Computed values

tetragonal Ca2AlTaO6 (I4/m), at 12 GPa / DFT-LDA / m_e* 1.25 mₑ
rhombohedral In2Ga2AlP5 (R3m) / GGA-PBEsol / m_e* 0.10 mₑ
monoclinic SnGeSi4N8 (Pm), -2% (001) biaxial strain / GGA-PBE / m_e* 0.46 mₑ
tetragonal YAlN2 (P4/mmm) / GGA-PBEsol / m_e* 0.10 mₑ